Computed values

We ran SevenNet-l3i5 (machine-learned potential) on half-Heusler TiNiSi (remark: without LO-TO splitting) and found that its maximum zone-center phonon frequency (no LO-TO splitting) is 312 cm^-1. We ran LDA on neutral V<sub>W</sub> (site 1 of 2) in W<sub>2</sub>Mo<sub>2</sub>S<sub>5</sub>Se<sub>3</sub> in #156 (36-atom supercell, elemental reference states) (remark: doubtful: it includes the strain energy of another functional's geometry) and found that its formation enthalpy is 6.4 eV. When the (001) surface of W2MoSi6 in C222 (19.8 Å film) is calculated with PBEsol, the surface energy γ is 2.2 J m⁻². When neutral V<sub>Si</sub> (10-fold site) in RuPdSi<sub>4</sub> in #166 (24 atoms per supercell) is calculated with r2SCAN, the mean outward displacement of first-shell atoms from the defect site is 0.003 angstrom and the largest atomic shift in the host crystal is 0.228 angstrom. We ran PBE on alpha-LiFeO2-type LiInO<sub>2</sub>(001) (film thickness 7.1 Å) and found that its surface energy γ is 0.8 J m⁻². When neutral V<sub>Ag</sub> in AgHF<sub>2</sub> in #166 (52 atoms per supercell) is calculated with PBE+D3(BJ), the total magnetization of the cell is 0.995 Bohr magnetons and the maximum site-projected spin moment is 0.079 Bohr magnetons. When neutral S<sub>Mo</sub> (site 4 of 4) in Mo<sub>4</sub>S<sub>5</sub>Se<sub>3</sub> in #156 (36 atoms per supercell) is calculated with LDA, the maximum site-projected spin moment is 0.018 Bohr magnetons. When bcc W(110) (film thickness 11.2 Å) is calculated with EAM (force field), the surface energy γ is 2.3 J m⁻². Experiment gives W (Im-3m) a mean surface energy of 2.9 J/m² (crystal-vapor).